Calculations on Hf3Ti5C2N4 [P1] with HSE06 (remark: doubtful: it includes the strain energy of another functional's geometry) yield a Hf₄CN₂–Ti₄CN₂ mixing energy (P1 endmembers as reference) of 31.51 meV atom⁻¹.